We ran r2SCAN on orthorhombic Sc$_2$Se$_2$Te (Immm) (under 1 GPa pressure) and found that its longest distance from Sc to its first shell of neighbours is 2.895 Å and its change in volume is -2.135 %.
We ran rev-vdW-DF2 on monoclinic Ag$_2$CdGeSeSTe$_2$ (Cm) and found that its volume is 29.0 Å³ per atom.
When tetragonal Hf$_2$ZrNi (P4/mmm) is calculated with r2SCAN, the volume is 19.0 Å³ per atom.
We ran r2SCAN on Mg3Zn2HgS6 (P3m1) and found that its hole mass (harmonic mean over directions) is 0.572 m_e.
When hcp Cd (P6$_3$/mmc) (under 1.5 GPa pressure) is calculated with PBEsol, the lowest optical phonon at the zone centre (negative if imaginary) is 40.24 cm⁻¹, the resistivity from phonons at 300 K (in the basal plane) is 7.048 μΩ cm, the resistivity from phonons at 300 K (along c) is 9.914 μΩ cm, the electron-phonon coupling constant λ is 0.463 and the electrons' mean free path at 300 K is 16.10 nm. As measured, Cd (P63/mmc) at ambient pressure has an electron–phonon coupling constant of 0.4 (empirical, from tunnelling, Tc and specific heat). As measured, Cd (hexagonal, P63/mmc) at ambient pressure has a resistivity of 6.8 μΩ cm (single crystal, in the basal plane, 293 K) and a resistivity of 7.65 μΩ cm (single crystal, along c, 273 K).
When trigonal TlMgScCl$_6$ (P312) is calculated with PET-OMat-S (machine-learned potential), the elastic constant C44 is 6.35 GPa, the Poisson's ratio (Hill average) is 0.315, the longitudinal speed of sound in a polycrystal is 3.065 km/s, the transverse speed of sound in a polycrystal is 1.594 km/s and the elastic Debye temperature is 171.2 K.
When triclinic MgZnCdS$_3$ (P1) is calculated with r2SCAN, the bulk modulus is 65 GPa.
When tetragonal Li$_2$HgBr$_4$ (I$\bar{4}$2m) (under 0.5 GPa pressure) is calculated with r2SCAN, the change in volume is -3.548 %.
We ran r2SCAN on WC-type HfS (P-6m2) and found that its lattice constant a is 3.393 Å, its lattice constant c is 3.435 Å, its density is 10.21 g/cm³, its mean distance to the nearest neighbour is 2.605 Å, its shortest distance from Hf to its first shell of neighbours is 2.605 Å and its longest distance from Hf to its first shell of neighbours is 2.605 Å. Experimentally, it has a = 3.375, c = 3.435 Å (hexagonal).
When orthorhombic Sc$_4$Bi$_2$AsTe (Cmmm) is calculated with HISS, the volume is 24.8 Å³ per atom.
We ran LDA on rhombohedral Be$_2$Pb$_5$S$_4$Se$_3$ (R3m) (remark: doubtful: it includes the strain energy of another functional's geometry) and found that its energy of formation is -0.44 eV per atom.
We ran PET-OMAD-S (machine-learned potential) on cubic CuBC$_4$N$_4$ (P$\bar{4}$3m) and found that its volume is 15.5 Å³ per atom.
When trigonal In$_3$Ga$_5$Sb$_8$ (P3m1) is calculated with PET-OMat-S (machine-learned potential), the bulk modulus is 40 GPa.
We ran r2SCAN+D4 on tetragonal In$_2$Ga$_2$AlAs$_5$ (I$\bar{4}$m2) and found that its computed band gap is 0.74 eV.
When tetragonal Ti$_2$CuGe (P4/mmm) (using the Ti$_2$CuSn cell parameters) is calculated with HSE06, the lowest optical phonon at the zone centre (negative if imaginary) is 110.3 cm⁻¹.
When rhombohedral MoSbF$_6$ (R$\bar{3}$) is calculated with PBEsol, the largest spin moment on one atom is 1.910 μB.
When HfZrO4 (Pc) (+1% biaxial strain in the (001) plane) is calculated with PBEsol (remark: without LO-TO splitting), the top optical phonon is 707 cm⁻¹.
We ran PBEsol on cubic K$_4$Ba$_4$AsP$_3$ (P$\bar{4}$3m) and found that its energy of formation is -0.71 eV per atom.
When Ca2LaTaO6 (R-3) (+1.6% biaxial strain in the (0001) plane) is calculated with HSE06, the computed smallest direct gap is 4.964 eV.
We ran vdW-DF3-opt1 on trigonal SrPtTeO$_6$ (P312) and found that its volume is 14.2 Å³ per atom.
We ran MS0 on trigonal Hg$_5$MgS$_4$Te$_2$ (P3m1) and found that its volume is 28.1 Å³ per atom.
We ran HSE06 on rhombohedral Zr$_2$RuCo$_3$ (R$\bar{3}$m) (remark: doubtful: the cells may be in different spin or electronic states, so their differences needn't come from the stated change) and found that its energy of formation is 0.08 eV per atom.
When tetragonal Al$_2$S$_2$Se (I4$_1$md) is calculated with GW (G0W0@r2SCAN), the computed band gap is 4.66 eV.
When monoclinic Pb$_2$SnSe$_3$ (P2$_1$/m) is calculated with PBEsol, the density is 7.694 g/cm³, the mean distance to the nearest neighbour is 3.003 Å, the lattice constant a is 7.416 Å, the lattice constant b is 4.277 Å, the lattice constant c is 10.48 Å and the β of the conventional cell is 90.06 °.